First-principles data

LDA run on rhombohedral SnZnSSe in R3m, neutral Se on the S site (Se(S)), 28-atom supercell, elemental reference states (remark: doubtful: it includes the strain energy of another functional's geometry) finished: formation energy = 0.3 eV